HISS run on a Si dangling bond (backed by two C and one O) near the interface of SiO2 on 3C-SiC(001), 0.7 Å into the 3C-SiC from interface 1 (remark: one site in one model; the same calculation in HSE06 failed its lab check) finished: effective correlation energy U (charge 0) = 1.66 eV